HfSTe, 2D sheet, two monolayers stacked with a 180° twist, tellurium above hafnium by PBEsol → N(E) within ~0.2 eV of EF 0.232 states/eV per atom
VTe2, sheet, two layers, turned 180°, Te over a hollow by LDA (remark: doubtful) → N(E) within ~0.2 eV of EF 0.602 states/eV per atom, spin polarization near EF -13.75 %
tantalum disulfide (TaS2), 2D sheet, bilayer, 180° twist, S above a hollow site by LDA → N(E) within ~0.2 eV of EF 0.706 states/eV per atom
NbOS, sheet, two layers, turned 180°, O over a hollow by optB86b-vdW → N(E) within ~0.2 eV of EF 1.199 states/eV per atom
niobium disulfide (NbS2), 2D sheet, parallel bilayer, S-on-Nb stacking by PBE+D3(BJ) → N(E) within ~0.2 eV of EF 0.848 states/eV per atom, interlayer binding energy of the bilayer 0.524 J/m²
tantalum diselenide (TaSe2), 2D sheet by SCAN → N(E) within ~0.2 eV of EF 0.773 states/eV per atom
SSeTi, 2D sheet by PBE+D3(BJ) → N(E) within ~0.2 eV of EF 0.259 states/eV per atom
GaIn2Se4, 2D sheet, 180°-twisted bilayer, Se-on-Se stacking by rev-vdW-DF2 → N(E) within ~0.2 eV of EF 0.438 states/eV per atom